Simulation summary

r²SCAN run on orthorhombic Mg2Ni3Pt in Cmcm, No. 63, (111)-oriented surface finished: surface energy = 1.72 J/m2
r²SCAN+rVV10 run on cubic La3CBi in Pm-3m, No. 221, (210)-oriented surface finished: surface energy = 0.96 J/m2